Within DFT (PBEsol), the neutral point defect In_Ga in InGaAl2P4 (space group Pmm2) (pure-element reservoirs, 64-atom supercell) is found to have a formation energy of 0.47 eV. Within r2SCAN meta-GGA, the point defect B_Si (site 3 of 4) in SiO2 (space group P21/c) (substituted fraction x = 1/16) is found to have a total spin moment ms of the cell of 1 Bohr magnetons and a maximum spin magnetic moment on a single atom of 0.304 Bohr magnetons.